Computed values

## In3GaP4 (P-4m2, No. 115), -1.6% (001) biaxial strain
DFT-PBE results
lattice parameter a: 4.062 Å
length of lattice vector c: 11.91 Å
density: 4.547 g/cm^3
mean nearest-neighbour distance: 2.501 Å
shortest P–X distance (X in the first shell): 2.420 Å
maximum first-shell P–neighbour separation r_max: 2.557 Å

## Ir2GeSi (P21), -1.5% biaxial strain in the (001) plane
DFT-PBE results
lattice parameter a: 4.773 Å
b-axis length: 4.764 Å
length of lattice vector c: 4.946 Å
density: 14.33 g/cm^3
mean nearest-neighbour distance: 2.495 Å
shortest Ge–X distance (X in the first shell): 2.515 Å

## CoNbS4, sheet, +1% uniaxial strain along a shortest lattice vector
DFT-PBE results
lattice parameter a: 3.399 Å
b-axis length: 5.371 Å
mean nearest-neighbour distance: 2.332 Å
z_max − z_min of the atomic positions: 3.053 Å
shortest S–X distance (X in the first shell): 2.310 Å
maximum first-shell S–neighbour separation r_max: 2.467 Å

## Pb2Ti2P3F3 (Pmmm, No. 47), -1.5% (001) biaxial strain
DFT-PBEsol results
lattice parameter a: 3.865 Å
b-axis length: 4.877 Å
length of lattice vector c: 9.013 Å
density: 6.451 g/cm^3
mean nearest-neighbour distance: 2.317 Å
shortest Pb–X distance (X in the first shell): 2.863 Å

## BST 50/50 (Cm, No. 8), +0.5% uniaxial strain parallel to [100]
DFT-PBEsol results
lattice parameter a: 5.622 Å
b-axis length: 5.589 Å
length of lattice vector c: 7.860 Å
density: 5.602 g/cm^3
mean nearest-neighbour distance: 2.057 Å
shortest Sr–X distance (X in the first shell): 2.674 Å

## K2AgBiI6 (Fm-3m, No. 225)
DFT-PBEsol results
lattice parameter a: 11.88 Å
density: 4.580 g/cm^3
mean nearest-neighbour distance: 3.176 Å

## Ni2InAlO5 (P6_3/mmc, No. 194)
PBE+U results
lattice parameter a: 3.298 Å
length of lattice vector c: 21.95 Å

## HfNbSeSTe2, two-dimensional (2D) nanosheet, uniaxially strained in-plane by +2.4%, normal to a shortest lattice vector
DFT-PBEsol results
lattice parameter a: 7.131 Å
b-axis length: 12.77 Å
mean nearest-neighbour distance: 2.630 Å
z_max − z_min of the atomic positions: 3.823 Å
shortest Hf–X distance (X in the first shell): 2.529 Å
maximum first-shell Hf–neighbour separation r_max: 2.844 Å